β-silicon carbide, interstitial Cu, 1×10²⁰ cm⁻³ of defects in the +1 charge state, neglecting phonon-carrier scattering / HSE06 (partly with r2SCAN force constants) + T-matrix and Boltzmann transport (remark: the same calculation in r2SCAN missed its lab check on dopants that give free carriers; the defect's scattering is probably a little low; may not be converged in the phonon mesh) / phonon thermal conductivity degradation (T = 300 K): 58 % / extra thermal resistivity at T = 300 K: 2.5 m K/kW
InP (indium(III) phosphide), Sb dopant on an In site, 1 × 10²⁰ neutral defects per cubic centimeter / r2SCAN + T-matrix and Boltzmann transport (remark: this method missed its lab check) / phonon thermal conductivity degradation (T = 300 K): 73 % / extra thermal resistivity at T = 300 K: 43 m K/kW
Si (silicon), interstitial Li, 1×10²⁰ cm⁻³ of defects in the +1 charge state, neglecting phonon-carrier scattering / HSE06 (partly with r2SCAN force constants) + T-matrix and Boltzmann transport (remark: the same calculation in r2SCAN missed its lab check on dopants that give free carriers) / phonon thermal conductivity degradation (T = 300 K): 16 % / extra thermal resistivity at T = 300 K: 1.1 m K/kW
rutile stannic oxide, oxygen vacancies, neutral defects, 1 × 10²⁰ cm⁻³, directionally averaged / PBEsol (partly with r2SCAN force constants) + T-matrix and Boltzmann transport (remark: the same calculation in r2SCAN missed its lab check; a lower structure may have been missed; this charge state may not be the stable one) / phonon thermal conductivity degradation (T = 300 K): 42 % / extra thermal resistivity at T = 300 K: 19 m K/kW